First-principles data

Task: estimate the PBE+D3(BJ) result for ordered HfS0.5Se1.5 (space group P-3m1) (+2% (0001) biaxial strain).
Answer: volume per atom 24.3 Å3/atom